With r2SCAN, of the electrons alone, at long wavelengths, we obtain for rhombohedral MgCa4Li5As5 (space group R3m) a refractive index anisotropy (Δn) of 0.195 and a refractive index n of 2.796.